Co2 Cu2 Mo1 Ta3 (P4mm)
functional: EAM (force field)
remark: doubtful: it relaxed to a cell whose proportions differ from the given one's by over 8%
volume per atom: 14.5 Å³ per atom